Calculated properties

tetragonal PdInTaO$_6$ in P4$_2$nm / r²SCAN / density-of-states mass of conduction electrons 0.86 m₀ / effective density of states at the conduction band edge at 300 K 2e+19 per cm³ / spacing of the two lowest CBs 0.22 eV / effective hole mass 4.2 m₀ / effective hole mass for density of states calculations 5.7 m₀ / effective density of states at the valence band edge at 300 K 3.4e+20 per cm³
monoclinic K$_2$CdPuS$_4$ in P2/m / r2SCAN+rVV10 / density-of-states mass of conduction electrons 3.7 m₀ / effective density of states at the conduction band edge at 300 K 1.8e+20 per cm³ / splitting between the lowest CB and the next like-spin CB 0.02 eV / ΔE from CBM to opposite-spin CBM 1.32 eV / effective hole mass 0.94 m₀ / effective hole mass for density of states calculations 1.6 m₀
Cd4TeSe3 in P-43m / r2SCAN+rVV10 / density-of-states mass of conduction electrons 0.094 m₀ / effective density of states at the conduction band edge at 300 K 7.2e+17 per cm³ / spacing of the two lowest CBs 2.21 eV / effective hole mass 0.72 m₀ / effective hole mass for density of states calculations 2.0 m₀ / effective density of states at the valence band edge at 300 K 7e+19 per cm³
tetragonal Fe(SeO$_4$)Cl in P4/nmm / r2SCAN+U / density-of-states mass of conduction electrons 13 m₀ / effective density of states at the conduction band edge at 300 K 1.2e+21 per cm³ / splitting between the lowest CB and the next like-spin CB 0.00 eV / effective hole mass 3.7 m₀ / effective hole mass for density of states calculations 7.3 m₀ / effective density of states at the valence band edge at 300 K 5e+20 per cm³
cubic Rb$_2$NaErF$_6$ in Fm-3m / r²SCAN / density-of-states mass of conduction electrons 0.50 m₀ / effective density of states at the conduction band edge at 300 K 9e+18 per cm³ / spacing of the two lowest CBs 1.94 eV / effective hole mass 6.1 m₀ / effective hole mass for density of states calculations 20 m₀ / effective density of states at the valence band edge at 300 K 2.2e+21 per cm³
BiHfNbO6 in P42nm / r²SCAN / density-of-states mass of conduction electrons 5.7 m₀ / effective density of states at the conduction band edge at 300 K 3.4e+20 per cm³ / spacing of the two lowest CBs 0.00 eV / effective hole mass 1.2 m₀ / effective hole mass for density of states calculations 3.2 m₀ / effective density of states at the valence band edge at 300 K 1.4e+20 per cm³
TlCoSbF₆ in P3 / r2SCAN+U / density-of-states mass of conduction electrons 10 m₀ / effective density of states at the conduction band edge at 300 K 8.4e+20 per cm³ / splitting between the lowest CB and the next like-spin CB 0.40 eV / ΔE from CBM to opposite-spin CBM 0.39 eV / effective hole mass 7.8 m₀ / effective hole mass for density of states calculations 8.0 m₀
tetragonal BeS in P4$_2$/mnm / r²SCAN / density-of-states mass of conduction electrons 0.74 m₀ / effective density of states at the conduction band edge at 300 K 1.6e+19 per cm³ / spacing of the two lowest CBs 2.27 eV / effective hole mass 0.74 m₀ / effective hole mass for density of states calculations 1.9 m₀ / effective density of states at the valence band edge at 300 K 6.4e+19 per cm³